Calculated properties

Formula	System	Method	Remark	Lower-bound log₁₀ uptake-rate ratio, oxidised W/SiOCH, at 150 °C	Upper bound of the log10 uptake-rate ratio of oxidised W to SiOCH at 150 °C
amorphous WO3 with 4.1 OH per nm² (a model of tungsten's native oxide) versus methylated amorphous SiO2 (a model of SiOCH), with 2.8 Si-CH3 and 1.4 OH per nm²	initial uptake of bis(ethylcyclopentadienyl)ruthenium after the inhibitor bis(dimethylamino)dimethylsilane (100 Pa; a layer with a one-molecule gap in each cell wherever it stays, which leaves SiOCH with none), 10 Pa precursor partial pressure	transition-state theory on HSE06-D3(BJ)//r2SCAN+rVV10 (no better than guessing on published processes)	r2SCAN+rVV10 missed its lab check on sticking probabilities; first steps on ideal surfaces, not a film's selectivity; one patch of a glass that a learned potential made; the limits are for a further step that takes 1 s or no time; the slab may have a lower form; this approach missed its lab check on selectivity; uptake on SiOCH may be too high; uptake on oxidised W is rough	2.5	5.8